| crystal | symmetry | case | functional | result |
|---|---|---|---|---|
| NbSn₅ | Pmma | Ta_Nb defect, 1 out of 4 | HISS | density of states within about 0.4 eV of the Fermi energy 0.341 states/eV per atom |
| CuO | P42/mmc | Pd substituting for Cu, 25% Pd | LAK | density of states within about 0.4 eV of the Fermi energy 0.547 states/eV per atom |
| CrSi₂Ti₂ | P4/mbm | - | DFT (PBEsol) | density of states within about 0.4 eV of the Fermi energy 0.614 states/eV per atom; max. Γ phonon freq. (computed cell) 498.2 1/cm |
| AuCuMg₈O₁₀ | P4/m | - | DFT (PBEsol) | density of states within about 0.4 eV of the Fermi energy 0.331 states/eV per atom |
| Ti6AuGa5 | Immm | W substituting for Ti (next to 2 Au, 6 Ga and 4 Ti), 1 in 18 | BEEF-vdW | density of states within about 0.4 eV of the Fermi energy 0.795 states/eV per atom |
| PdRh₂ | I4/mmm | Cu_Rh defect, 1 out of 18 | DFT-LDA | density of states within about 0.4 eV of the Fermi energy 1.607 states/eV per atom |
| AsGa₂In₄N₅ | P1 | Si_Ga defect (4-fold site), 1 out of 4 | hybrid DFT (HSE06) | density of states within about 0.4 eV of the Fermi energy 0.079 states/eV per atom |
| TaW2Mo5 | I4/mmm | - | DFT-LDA | density of states within about 0.4 eV of the Fermi energy 0.498 states/eV per atom |
| Fe₈MgTa₃ | P3m1 | neutral V_Ta defect (next to 12 Fe, 3 Mg and 1 Ta), 36 atoms/cell | DFT (r2SCAN) | density of states within about 0.4 eV of the Fermi energy 0.776 states/eV per atom; spin polarisation of the electronic states near the Fermi level -6.09 %; total spin moment ms of the cell 47.57 μB; largest local magnetic moment (spin contribution) 2.577 μB |
| Ca₂NiRh₃ | R-3m | neutral Hᵢ defect, 24 atoms/cell | HSE12 | density of states within about 0.4 eV of the Fermi energy 0.443 states/eV per atom |
| Nb₅Se₄ | I4/m | - | r²SCAN+rVV10 | density of states within about 0.4 eV of the Fermi energy 0.524 states/eV per atom |
| Hf2Ti2SSe7 | P3m1 | neutral S-on-Se antisite (site 5 of 7), 36-atom cell | BEEF-vdW | density of states within about 0.4 eV of the Fermi energy 0.258 states/eV per atom |